First-principles data

| crystal | space group | case | theory | remark | result |
|---|---|---|---|---|---|
| In₃Ga₂Al₂As₇ | P1 | neutral arsenic antisite on the aluminum site (site 1 of 2), 28-atom host supercell, chemical potentials taken from the elemental phases | HSE06 | doubtful: it includes the strain energy of another functional's geometry | defect formation energy 2.7 eV |
| GaGe₂Sb | I4̄2d | - | LDA | - | enthalpy of formation 0.0 eV/atom |
| Zr₃TeSe₂ | R32 | - | optPBE-vdW | - | enthalpy of formation -1.2 eV/atom |
| GdVO4 | - | (100) film, about 7 Å thick | HSE06 | - | EA 3.7 eV |
| A15 Cr | - | - | r²SCAN+rVV10 | - | density of states within about 0.4 eV of the Fermi energy 0.698 states/eV per atom |
| LiHFeAsO₅ | P1̄ | - | BEEF-vdW | not the ground state | largest single-site spin moment (m_max) 4.086 μ_B |
| RuB2 | Pmmn | (100) surface, 8.6 Å film | WC | - | work function 5.1 eV |
| Ca₂PdZn₄Si₃ | P4̄m2 | aluminum on the zinc site (site 1 of 3), 1 of 12 replaced | HSE06 | - | substitutional energy -0.1 eV |
| MgAlB₄ | P6/mmm | tin on the magnesium site, 1 of 4 replaced | PET-MAD-S 1.6 (machine-learned potential) | - | substitutional energy 3.5 eV |
| InSiTe3 | P-31m | Al substituting for In, 1 in 6 | HSE06+D3(BJ) | - | theoretical largest eigenvalue gap in the neighborhood of the Fermi level 1.008 eV; theoretical HOMO-LUMO gap 1.008 eV |
| (112̄0)-oriented La₂NiZnO₆ surface | R3̄ | thickness t = 11.0 Å | HSE06 | - | ionization potential (IP) 7.1 eV |
| L12 UTl₃ | - | hafnium on the uranium site, 1 of 8 replaced | HSE06 | - | density of states within about 0.4 eV of the Fermi energy 0.405 states/eV per atom; spin polarisation in the vicinity of the Fermi level 6.58 %; total spin moment per cell 3.259 μ_B; largest single-site spin moment (m_max) 2.800 μ_B |
| (001)-oriented YCuS₂ surface | P2₁2₁2₁ | thickness t = 6.2 Å | PBEsol | - | EA 4.0 eV |
| Ta₃In | P4/mmm | - | PET-OMat-S (machine-learned potential) | - | minimum optical phonon frequency ω_min at the Γ point (imaginary modes negative) 111.7 cm-1 |
| LaIrGe2 | - | (001) film, about 9 Å thick, with Cu for the outermost Ir | PBEsol | - | avg. NN distance r_NN 2.626 angstrom; distance between the outermost atomic planes 6.655 angstrom; distance from a substituent to the closest unsubstituted atom of the slab 2.432 angstrom |
| TaSi₂ | P3₂12 | silver on the silicon site, 1 of 18 replaced | HSE06 | - | density of states within about 0.4 eV of the Fermi energy 0.218 states/eV per atom |